First-principles data

hybrid DFT (HSE06) gives Mo on Si's site in diamond cubic Si (Fd-3m) (charge -1, spin 1/2, about D2d symmetry, nucleus: Si with 4 Si at 2.36 Å, 6.67 Å from the atom with the most spin, mean of 8 alike) (remark: the isotropic part lacks core polarization) a ²⁹Si principal hyperfine coupling constant (smallest in magnitude) of 1.47 MHz, a middle principal silicon-29 HFC value by magnitude of 1.54 MHz and a largest-magnitude principal component of A(²⁹Si) of 1.62 MHz.